DFT results

1. Ag5Ni3Pt (Imm2), spins alternating (100) planes: BEEF-vdW (remark: doubtful: it includes the strain energy of another functional's geometry) total energy minus that of the run with ferromagnetic starting moments 1.38 meV per Ni atom
2. MgNi8 (I4/mmm), no spin: r2SCAN (remark: doubtful: it includes the strain energy of another functional's geometry) total energy minus that of the run with ferromagnetic starting moments 66.97 meV per Ni atom
3. NiPt5 (P4/mmm), spins alternating (001) planes: HSE06 (remark: doubtful: it includes the strain energy of another functional's geometry) total energy minus that of the run with ferromagnetic starting moments 92.74 meV per Ni atom
4. PtNi (R-3m), no spin: WC (remark: doubtful: it includes the strain energy of another functional's geometry) total energy minus that of the run with ferromagnetic starting moments 50.37 meV per Ni atom
5. Au2NiPd3 (P4/mmm), spins alternating (110) planes: MS-PBEl (remark: doubtful: it includes the strain energy of another functional's geometry) total energy minus that of the run with ferromagnetic starting moments 88.01 meV per Ni atom
6. rock-salt NiO, spins alternating (111) planes: LDA (remark: doubtful: it includes the strain energy of another functional's geometry) total energy minus that of the run with ferromagnetic starting moments -134.9 meV per Ni atom
7. NiO3Sc (Pnma), no spin: PBEsol total energy minus that of the run with ferromagnetic starting moments 21.07 meV per Ni atom
8. AgBiNi3Pd3 (Amm2), no spin: HSE06 (remark: doubtful: it includes the strain energy of another functional's geometry) total energy minus that of the run with ferromagnetic starting moments 507.7 meV per Ni atom
9. F6NiSn2 (P-3), spins alternating (10-10) planes: B3LYP (remark: doubtful: it includes the strain energy of another functional's geometry) total energy minus that of the run with ferromagnetic starting moments 4.22 meV per Ni atom
10. MgNiPt2 (P4/mmm), spins alternating (100) planes: r2SCAN (remark: doubtful) total energy minus that of the run with ferromagnetic starting moments 70.14 meV per Ni atom
11. NiPt2Zn (I4/mmm), no spin: HSE06 (remark: doubtful: it includes the strain energy of another functional's geometry) total energy minus that of the run with ferromagnetic starting moments 860.0 meV per Ni atom
12. LaNi2S4 (I41/a), no spin: HSE06 (remark: doubtful: it relaxed to a cell whose proportions differ from the given one's by over 8%) total energy minus that of the run with ferromagnetic starting moments 73.09 meV per Ni atom